Task: estimate the r2SCAN result for a neutral Ca monovacancy ($\mathrm{V_{Ca}}$) in CaLaPt$_{4}$ (F-43m) (24 atoms/cell).
Answer: D(E) averaged from about 0.4 eV below to about 0.4 eV above E$_{F}$ 0.575 states/eV per atom

Q: What does HSE06 give for a thin (001)-oriented layer of Au$_{3}$In (~10 Å thick) (remark: doubtful)?
A: The vacuum work function is 4.7 eV.